In4AuAg in I422; DFT-HSE06; enthalpy of mixing ΔH_mix from the I4/mcm end members AgIn2 and AuIn2 -5.672 meV/atom